Formula & Symmetry & Method & Volume [Å³ per atom] \\
\hline
La2Rh4Zn3 & Cmce & DFT (r2SCAN) & 18 \\
CdRuF6 & R-3, rhombohedral & DFT (r2SCAN) & 14 \\
Li2HgSnF8 & Cmmm, orthorhombic & DFT (r2SCAN) & 13 \\
LaGdZn2As2O2 & P4mm, tetragonal & DFT (r2SCAN) & 18 \\
BaIn8 & I4/mmm, tetragonal & DFT (r2SCAN) & 29 \\
Rb3Ga2F9 & P6_3/mmc, hexagonal & DFT (r2SCAN) & 17 \\
ZrTiPt6 & P6_3/mmc, hexagonal & DFT (r2SCAN) & 16 \\
Ba2CdGa7 & P-4m2, tetragonal & DFT (r2SCAN) & 23 \\
Rb4AuI2Br & P2/m, monoclinic & r²SCAN+rVV10 & 44 \\
ScAu2 & I4/mmm, tetragonal & DFT (r2SCAN) & 18 \\
Pd7Pt5 & Cm, monoclinic & DFT (r2SCAN) & 15 \\
Rh4PdPt4 & I4/mmm, tetragonal & DFT (r2SCAN) & 15 \\
Y2ScNiCu2Al3 & Amm2 & DFT (r2SCAN) & 18 \\
MnSiTe3 & R-3, rhombohedral & r²SCAN+rVV10 & 28 \\
Ge2P2S6 & Pc, monoclinic & r²SCAN+rVV10 & 23 \\
Sc4Ni2IrZn & R-3m, rhombohedral & DFT (r2SCAN) & 17 \\
MgRu2As2 & I4/mmm & DFT (r2SCAN) & 17 \\
Ba12FeSi3S20 & Pm, monoclinic & r²SCAN+rVV10 & 27 \\
BaLaMnO4 & Pnma, orthorhombic & r²SCAN+U & 15 \\
Zr2O & P-31m, trigonal & DFT (r2SCAN) & 16 \\
Sr5Ca5Bi6 & Amm2 & r²SCAN+rVV10 & 35 \\
NaLa2InS5 & Cmc21 & DFT (r2SCAN) & 23 \\
HfTiGe2Sb2 & P4mm, tetragonal & DFT (r2SCAN) & 20 \\
NiInIO6 & P42nm & DFT (r2SCAN) & 12 \\
ZrNiAl-type ErAgSn & - & DFT (r2SCAN) & 23 \\
La3SnO & P-1, triclinic & r²SCAN+rVV10 & 29 \\
HgCd2NpO6 & R3, rhombohedral & DFT (r2SCAN) & 14 \\
KPb2TiBr8 & P-1, triclinic & r²SCAN+U+rVV10 & 31 \\
La2RhSi2 & C2/m, monoclinic & DFT (r2SCAN) & 23 \\
V6SnSb & Amm2, orthorhombic & DFT (r2SCAN) & 16 \\
La4BiAs2Te & P2/m, monoclinic & r²SCAN+rVV10 & 32 \\
Ag3ThBr2Cl6 & C2/m, monoclinic & r²SCAN+rVV10 & 26 \\